Simulation summary

Crystal, Space group, Functional, Average distance from Y to its 7 nearest neighbors [Å]
Y2C3N6, C2/m, r²SCAN, 2.429